[GGA-PBEsol] NaPdO6I (P312), (11-20) surface plane, 5.1 Å thick: ionization potential = 7.04 eV
[GGA-PBEsol] magnesium silver chloride (MgAgCl3) (P21/m), (0 0 1) surface plane, 17.7 Å thick: ionization potential = 6.44 eV
[HSE] Ca4N2BrI (R-3m), (11-20) surface, 5.6 Å film: ionization potential = 3.50 eV
[r²SCAN+D3(BJ)] TlOCl (thallium oxychloride) (Pmmn), freestanding sheet, 3-layer slab: ionization potential = 7.81 eV
[GGA-PBEsol] Ba5Se4Te (Immm), (1 0 0) surface plane, 7.0 Å thick: ionization potential = 3.58 eV
[HSE] potassium calcium tin sulfide (K2CaSn2S4) (C2/m), (1 0 0) surface plane, 6.5 Å thick: ionization potential = 4.59 eV
[LDA] lanthanum copper sulfide (LaCuS2) (P3m1), (11-20) surface plane, 10.1 Å thick: ionization potential = 4.19 eV
[mBEEF] MgHN (Ama2), (1 1 0) surface plane, 7.0 Å thick: ionization potential = 4.95 eV
[rev-vdW-DF2] Fr2ThI6 (P-3m1), (10-10) surface, 21.8 Å film: ionization potential = 5.73 eV
[optB88-vdW] LuScS2Br2 (Pmm2), sheet, 1 layer (remark: doubtful): ionization potential = 6.66 eV
[HSE12s] Cs2SeCl6 (cesium hexachloroselenate) (Fm-3m), (1 1 0) surface plane, 7.3 Å thick: ionization potential = 7.26 eV
[HSE] Hf2TiS4Se2, sheet: ionization potential = 6.34 eV
[r²SCAN] YTaN2O (Pnma), (1 0 0) surface plane, 11.4 Å thick: ionization potential = 5.63 eV
[GGA-PBEsol] NaFeO6I (P312), (11-20) surface, 10.0 Å film: ionization potential = 6.59 eV
[LDA] RhSbS3 (P21/m), freestanding sheet, 2-layer slab: ionization potential = 5.03 eV
[HISS] radium strontium sulfide (RaSr2S3) (P-3m1), (10-10) surface plane, 11.3 Å thick: ionization potential = 4.06 eV
[LDA] InClBr2 (C2), sheet, 1 layer: ionization potential = 7.66 eV
[SCAN+rVV10] Ga2Al2NP3 (P3m1), (11-20) surface, 7.3 Å film: ionization potential = 5.73 eV
[r²SCAN+rVV10] sodium thallium oxide (NaTlO2) (I41/amd), (1 0 1) surface plane, 4.3 Å thick: ionization potential = 4.91 eV
[GGA-PBEsol] cesium copper gold bromide (Cs2CuAuBr6) (I4/mmm), (1 0 0) surface plane, 15.1 Å thick: ionization potential = 5.89 eV
[BEEF-vdW] PbO (lead monoxide) (Pnma), freestanding sheet, 2-layer slab: ionization potential = 4.84 eV
[SCAN] HfZrSSe3 (Cm), freestanding sheet, 2-layer slab: ionization potential = 6.03 eV
[HSE12] lanthanum bismuth oxide (LaBiO4) (C2/c), (0 0 1) surface plane, 4.1 Å thick: ionization potential = 7.07 eV
[r²SCAN] rubidium sodium sulfide (RbNaS) (P4/nmm), (1 0 0) surface plane, 4.7 Å thick: ionization potential = 2.64 eV
[HSE] SiBiTe3, Sn substituting for Bi in a sheet, 1 in 6: ionization potential = 5.14 eV
[HSE] KRuTeO6 (P312), (11-20) surface plane, 5.2 Å thick (remark: not the ground state): ionization potential = 6.36 eV
[HSE] MgPb6S7 (C2/m), (001) surface, 9.1 Å film: ionization potential = 4.95 eV
[LDA] lanthanum oxide (LaO2) (C2/m), (0 1 0) surface plane, 4.1 Å thick: ionization potential = 4.25 eV
[GGA-PBEsol] cesium potassium palladium hydride (CsKPdH4) (I-4m2), (1 0 0) surface plane, 6.1 Å thick: ionization potential = 4.46 eV
[GGA-PBEsol] barium osmium cobalt oxide (BaOsCoO6) (P312), (11-20) surface plane, 5.1 Å thick: ionization potential = 5.52 eV
[HSE] Hf3BSe3 (P21/m), (0 1 0) surface plane, 3.6 Å thick: ionization potential = 4.22 eV
[r²SCAN] rubidium palladium oxide (Rb2PdO2) (Cmc21), (0 1 0) surface plane, 5.6 Å thick: ionization potential = 1.15 eV